Computed values

crystal; space group; theory; volume that the moments add [%]; magnetic deformation [%]
Ti7Fe9Si2; No. 166; PBE; 2.47; 1.24
Ti2FeNi; No. 225; r2SCAN; 2.64; 0.51